* underdense amorphous InGaZnO$_4$ of density 5.24 g/cm³, O atom (bonded to 2 Ga and 1 Zn; 2.85 Å from the defect) at an O vacancy holding one H (charge -1; as H on metal; the missing O was bonded to 2 In and 2 Zn; nearest metals In at 1.5 Å, In at 2.1 Å, Zn at 2.5 Å, Zn at 2.6 Å and Ga at 3.9 Å): HSE06 on r2SCAN geometries (remark: such values missed their lab check; a learned potential made the glass; metals trap two of the electrons, and in HSE06 such forms are almost never as stable as charge +1) ¹⁷O quadrupolar coupling constant C_Q 5.23 MHz